DFT results

1. RuSe2 [C2/m], sheet, 2 layers: LDA conduction band minimum below the vacuum level 4.33 eV
2. CsTlF2 [C2/m], (001) surface, 10.8 Å film: PBEsol conduction band minimum below the vacuum level 1.91 eV
3. ordered Cd0.5Hg0.5O [R-3m], (11-20) facet, 3.5 Å thin film: r²SCAN conduction band minimum below the vacuum level 4.20 eV
4. CrCuSr2O3S [P4/nmm], (100) facet, 7.7 Å thin film: PBEsol conduction band minimum below the vacuum level 2.47 eV
5. InTl4I5 [Immm], (010) facet, 3.4 Å thin film: PBEsol conduction band minimum below the vacuum level 2.66 eV
6. SrKSb [P6_3/mmc], (11-20) facet, 11.5 Å thin film: r2SCAN+SOC conduction band minimum below the vacuum level 2.34 eV
7. BaAuBiSe3 [P21/m], (001) surface, 9.1 Å film: r²SCAN conduction band minimum below the vacuum level 3.79 eV
8. Bi3Te2Se2 [C2/m], (110) facet, 8.3 Å thin film: r²SCAN conduction band minimum below the vacuum level 4.20 eV
9. HfV2O6 [C2/m], (110) surface, 12.9 Å film: r²SCAN conduction band minimum below the vacuum level 4.53 eV
10. CdC4N2H4Cl2 [C2/m], (100) facet, 11.5 Å thin film: HSE06 conduction band minimum below the vacuum level 3.48 eV
11. CsNa2Bi [P-3m1], (10-11) surface, 8.9 Å film: r²SCAN conduction band minimum below the vacuum level 2.30 eV
12. ordered Na0.8Li0.2I [Immm], (100) facet, 4.4 Å thin film: r²SCAN conduction band minimum below the vacuum level 1.87 eV
13. Sn2Ti2ZrSe10 [C2/m], two-dimensional crystal, 1 monolayer: LDA conduction band minimum below the vacuum level 5.59 eV
14. MgCd4S5 [I-4m2], (100) surface, 8.2 Å film: r²SCAN conduction band minimum below the vacuum level 3.99 eV
15. ZrTeHI, Se_{Te} defect in a sheet, substitution level 1/9: HSE06 (remark: doubtful) conduction band minimum below the vacuum level 2.40 eV
16. Cu2LaF6 [C2/m], (010) facet, 8.1 Å thin film: r²SCAN conduction band minimum below the vacuum level 4.57 eV
17. Y2GeCl2 [R-3m], two-dimensional crystal, 1 monolayer: LDA conduction band minimum below the vacuum level 4.51 eV
18. HgAg2GeSe4 [I-42m], (100) facet, 8.8 Å thin film: HSE06 conduction band minimum below the vacuum level 5.12 eV
19. ScSb5Se3Te6 [Cm], two-dimensional crystal, 2 layers thick: LDA (remark: doubtful) conduction band minimum below the vacuum level 4.89 eV
20. Pb3S2Se [C2/c], (010) facet, 19.0 Å thin film: HSE06 conduction band minimum below the vacuum level 3.98 eV
21. FeCa2N2 [C2/m], (001) facet, 22.5 Å thin film: PBEsol (remark: not the ground state) conduction band minimum below the vacuum level 1.69 eV
22. Li2CaI4 [C2/m], (010) surface, 11.4 Å film: HISS+SOC conduction band minimum below the vacuum level 2.13 eV
23. ordered CdS0.4Te0.6 [Imm2], (100) facet, 6.6 Å thin film: HISS conduction band minimum below the vacuum level 3.55 eV
24. MgCa2O3 [P-3m1], (11-20) facet, 9.7 Å thin film: rev-vdW-DF2 conduction band minimum below the vacuum level 1.99 eV